DFT (r2SCAN) run on La2TiAl3 [R-3m] finished: net moment = 0.0 μB per atom
r2SCAN+U run on NiMnAc2O6 [Fm-3m] finished: net moment = 0.5 μB per atom